When the reaction Mo(CH3NCH2)* → Mo* + CH3NCH2* on Mo/N-terminated β-Mo2N(001) is calculated with rev-vdW-DF2 (remark: the barrier may be too low, as DFT didn't follow the whole path), the Mo-N distance in the transition state (breaking bond) is 2.91 Å, the magnitude of the transition state's imaginary frequency (rigid slab) is 53 cm-1, the net Bader charge on the adsorbate in the transition state is -0.69 e and the zero-point correction to the forward barrier is -0.05 eV.